DFT results

At the r2SCAN meta-GGA level, Ti2ZrVO8 in #21 (remark: doubtful: it includes the strain energy of another functional's geometry) shows an energy of mixing from TiVO4 and TiZrO4 in the I-4m2 structure of 12.51 meV/atom.